Computed values

Task: estimate the r²SCAN-D4//ωB97X-D3(BJ) result for gaseous Mn(OH)(Me-amd)⁺ (quintet, cation of: (N,N'-dimethylacetamidinato)(hydroxo)manganese).
Answer: E_elec(S=3) − E_elec(S=2) 0.66 eV